Calculated properties

orthorhombic MoW₂Si₆ (No. 21), (100) biaxial strain, ε = +2.4%; DFT-PBE; strain-induced change in total energy 22.61 meV per atom; mean biaxial stress (tension positive) 10.63 GPa
rhombohedral TiSi₄C₅ (No. 160), (0001) biaxial strain, ε = +2%; DFT-PBEsol; mean atomic volume 11.2 A^3/atom